{"compound": "SnIn2Se", "space_group": "No. 122", "method": "r2SCAN", "softest optical mode frequency at q = 0 (negative if unstable) [cm^-1]": 39.81, "mean κ_lat (T = 300 K) [W/(m K)]": 4.011, "lattice thermal conductivity κ_⊥ (normal to c) at room temperature [W/(m K)]": 4.117, "c-axis phonon thermal conductivity κ_ph at room temperature [W/(m K)]": 3.798, "Tr(κ_L)/3 at room temperature with zero isotopic mass variance [W/(m K)]": 4.035}
{"compound": "AlV5", "space_group": "No. 65", "system": "in the Nb5Al lattice", "method": "PBEsol", "softest optical mode frequency at q = 0 (negative if unstable) [cm^-1]": -39.05}
{"compound": "Al2In2N3Sb", "space_group": "No. 6", "system": "(100) biaxial strain, ε = +1.5%", "method": "PBEsol", "softest optical mode frequency at q = 0 (negative if unstable) [cm^-1]": 65.30}
{"compound": "CuInS2", "space_group": "No. 156", "method": "PBEsol", "softest optical mode frequency at q = 0 (negative if unstable) [cm^-1]": 72.85}
{"compound": "In2Ga2AsP2Sb", "space_group": "P2", "system": "at 0.5 GPa", "method": "r2SCAN", "softest optical mode frequency at q = 0 (negative if unstable) [cm^-1]": 57.37}
{"compound": "Pb3SnS2Se2", "space_group": "R-3m", "method": "r2SCAN", "softest optical mode frequency at q = 0 (negative if unstable) [cm^-1]": -49.54}
{"compound": "CsTaO3 (cesium tantalate)", "space_group": "No. 221", "method": "LDA", "remark": "doubtful", "softest optical mode frequency at q = 0 (negative if unstable) [cm^-1]": -181.9}
{"compound": "IrCr2", "space_group": "No. 63", "system": "+1.12% shear deformation between [100] and [010]", "method": "r2SCAN", "softest optical mode frequency at q = 0 (negative if unstable) [cm^-1]": 101.1}
{"compound": "CdPb4Te5", "space_group": "No. 166", "method": "PET-OMAD-S (machine-learned potential)", "softest optical mode frequency at q = 0 (negative if unstable) [cm^-1]": 31.24}
{"compound": "AlGa4InNAs5", "space_group": "No. 8", "method": "PET-OMat-S (machine-learned potential)", "softest optical mode frequency at q = 0 (negative if unstable) [cm^-1]": 49.99}
{"compound": "Ba2WO5", "space_group": "Pnma", "system": "+2.4% uniaxial strain along [100]", "method": "PBEsol", "softest optical mode frequency at q = 0 (negative if unstable) [cm^-1]": 32.85, "relative permittivity ε_r (electronic contribution, averaged over directions)": 4.595, "mean long-wavelength refractive index": 2.144}
{"compound": "BiAuRbCs", "space_group": "No. 40", "method": "PBEsol", "softest optical mode frequency at q = 0 (negative if unstable) [cm^-1]": 25.09}
{"compound": "TaAgCl6", "space_group": "No. 148", "system": "+1.5% biaxial (0001) strain at constant perpendicular cell length", "method": "r2SCAN", "softest optical mode frequency at q = 0 (negative if unstable) [cm^-1]": 44.19}
{"compound": "GaPTe2", "space_group": "No. 166", "method": "PET-OMat-S (machine-learned potential)", "softest optical mode frequency at q = 0 (negative if unstable) [cm^-1]": -90.20}
{"compound": "In2SSe2", "space_group": "R-3m", "method": "PET-OMAD-S+D3(BJ) (machine-learned potential)", "softest optical mode frequency at q = 0 (negative if unstable) [cm^-1]": -67.80}
{"compound": "Cd4STe3", "space_group": "P3m1", "method": "r2SCAN", "softest optical mode frequency at q = 0 (negative if unstable) [cm^-1]": 23.84, "mean κ_lat (T = 300 K) [W/(m K)]": 3.389, "lattice thermal conductivity κ_⊥ (normal to c) at room temperature [W/(m K)]": 3.503, "c-axis phonon thermal conductivity κ_ph at room temperature [W/(m K)]": 3.161, "Tr(κ_L)/3 at room temperature with zero isotopic mass variance [W/(m K)]": 3.427}